Simulation summary

| Compound | Space group | Case | Functional | Result |
|---|---|---|---|---|
| Ir3ZrB | No. 221 | same cell size and shape as SmIr3B | r2SCAN | reflectance (589 nm) 41.70 %; index of refraction at 589 nm 4.363; k (589 nm) 1.084; index of refraction at 193 nm 1.611; k (193 nm) 1.919 |
| Co2PdCuO4 | No. 10 | - | r2SCAN | reflectance (589 nm) 38.01 %; k (589 nm) 1.848; index of refraction at 193 nm 1.738 |